Simulation summary

With DD-RSH-CAM, we obtain for Fe_Mg in ordered Mg0.25Zn0.75Se (No. 215) (chemically ordered alloy) a shortest Fe–Se bond length, q = +1 of 2.45 Å, a displacement of Fe from the lattice site in charge state +1 of 0.01 Å, a shortest Fe–Se bond length, q = 0 of 2.53 Å and a displacement of Fe from the lattice site in charge state 0 of 0.01 Å.